Simulation summary

## wurtzite GaN [P63mc], Ca on Ga's site next to a vacancy of Ga
HSE06 results
remark: Ca_Ga–v_Ga(-4) may not be converged; Ca_Ga–v_Ga can rearrange into a lower defect
transition level (−4/−3) above E_v: 2.76 eV
transition level (−4/−3) below E_c: 0.44 eV

## magnesium germanium nitride [No. 8], Ge vacancy defect (Vac_Ge), Wyck. 2a, frac. coords. 0.75 0 0.27
r2SCAN with HSE06 band edges results
remark: further charges may be stable
double acceptor level (−2/−1) above E_v: 2.16 eV
double acceptor level (−2/−1) below E_c: 0.60 eV
triple acceptor level (−3/−2) above E_v: 2.31 eV
triple acceptor level (−3/−2) below E_c: 0.45 eV

## hafnium dioxide [No. 29], substitutional Mg on the Hf site neighboring an O vacancy defect (Mg_Hf–Vac_O)
HSE06 results
remark: the host may rearrange around Mg_Hf–v_O(+2)
transition level (0/+2) above E_v: 1.14 eV
transition level (0/+2) below E_c: 4.95 eV

## ordered CdTe0.75S0.25 [No. 31], Cd vacancy defect (Vac_Cd), crystallographic site 4b, atomic coordinates (0.23, 0.68, 0.0)
HSE06 results
remark: further charges may be stable
transition level (0/+2) above E_v: 0.49 eV
transition level (0/+2) below E_c: 1.15 eV
transition level (−2/0) above E_v: 0.65 eV
transition level (−2/0) below E_c: 0.99 eV